DFT results

(110)-oriented Sc₂IrO₆ surface (space group P4₂/mnm), O termination above 2 O, from the bulk band edges / HSE06 / E_vac − E_CBM: 6.5 eV
Al4SnO7 (space group Pmn21), Si on Al's site, site 4b at 0.12 0.17 0 / r²SCAN with HSE06 band edges / no. of unpaired e⁻ (charge +1): 0.00 / no. of unpaired e⁻ (charge 0): 1
dolomite-type BaTi(BO₃)₂, Be_B / r²SCAN with HSE06 band edges (remark: further charges may be stable; The perfect crystal gains by a distortion that a defect or a carrier set off in another calculation, so it is probably unstable at 0 K, and these numbers are for the undistorted form) / spectral width of the emission at room temperature (e⁻ capture, initial q = 0): 0.77 eV
ordered In₀.₅Al₀.₅Sb (space group P4̄m2), vacancy-mediated aluminum self-diffusion, ion charge: 3, path: the easiest / HSE06 on a learned potential's paths / migration barrier Em: 1.89 eV